Simulation summary

RPBE run on δ-AuSn in P63/mmc, hexagonal, (21-30) face finished: surface energy γ = 0.43 J/m^2